Calculated properties

Crystal & Space group & System & Theory & Surface energy per unit area [J m-2] \\
\hline
Nb2W3 (110) surface & I4/mmm & - & r²SCAN & 3.04 \\
La3ZrO (211) surface & Pm-3m & - & GGA-PBEsol & 1.17 \\
kesterite AgCuZnSnSe4 (100) surface & - & - & r²SCAN & 0.55 \\
ditungsten boride (211) surface & I4/mcm & - & RPBE & 2.91 \\
La3B2N3 (110) surface & P2/m & - & r²SCAN & 0.82 \\
ScNi2Ga (210) surface & Fm-3m & no spin & r²SCAN & 1.86 \\
CuAs2O6 (111) surface & C2/m & - & r2SCAN+U+rVV10 & 1.14 \\
stannite Cu2HgSnSe4 (112) surface & I-42m & - & r²SCAN & 0.38 \\